With r²SCAN+rVV10, we obtain for trigonal SnAsBr (P3m1) a theoretical band gap of 0.51 eV.

Calculations on NaCl-type ScSb (+2% [001] uniaxial strain) with GGA-PBE yield a theoretical band gap of 0.00 eV.